DFT results

Calculations on Hg2SSe (P3m1) (+2.4% biaxial strain in the (0001) plane) with GGA-PBE yield an energy relative to the unstrained structure of 8.126 meV atom⁻¹ and a ⟨σ_∥⟩ (tension positive) of 1.846 GPa.